{"formula": "β-Si3N4(0001) with 6.0 NH2 and 6.0 NH per nm²", "case": "reaction Ta-N-H* + AlMe3 → Ta-N-AlMe2* + CH4 (next cycle's ligand exchange; following N-H* + TaCl5 → N-TaCl4* + HCl and then N-TaCl4* + NH3 → N-TaCl3(NH2)* + HCl and then N-TaCl3(NH2)* + NH3 → N-TaCl2(NH2)2* + HCl and then N-TaCl2(NH2)2* + NH3 → N-TaCl(NH2)3* + HCl and then N-TaCl(NH2)3* + NH3 → N-Ta(NH2)4* + HCl; the grafted Ta is bonded to one NH of the surface), 1.50 nm² cell", "xc": "r2SCAN+rVV10", "length of the new Al-N bond in the product [Å]": 1.87}